First-principles data

orthorhombic AsGa₃InNP₂ (#25), +3% biaxial strain in the (001) plane, other dimensions held; r²SCAN (remark: without LO-TO splitting); ω_max(Γ): 523 1/cm
monoclinic AlCl₆Rh (#5); SevenNet-0+D3(BJ) (machine-learned potential) (remark: without LO-TO splitting); ω_max(Γ): 316 1/cm
orthorhombic monochlorosilane (SiH₃Cl) (#31); DFT-LDA (remark: without LO-TO splitting); ω_max(Γ): 2179 1/cm
orthorhombic F₆NO₂V (#65), at 4 GPa; HSE06+D3(BJ) (remark: without LO-TO splitting); ω_max(Γ): 2540 1/cm
rhombohedral Hf₂NSn (#166), on the lattice of Ti2SnN; GGA-PBEsol (remark: without LO-TO splitting); ω_max(Γ): 646 1/cm
tetragonal AuInSb₂ (#123); GGA-PBEsol (remark: without LO-TO splitting); ω_max(Γ): 118 1/cm
rhombohedral F₆SrV (#166); revPBE0 (remark: without LO-TO splitting); ω_max(Γ): 632 1/cm
AgBiF4 (I41/amd), +1.6% biaxial strain in the (001) plane; GGA-PBEsol (remark: without LO-TO splitting); ω_max(Γ): 407 1/cm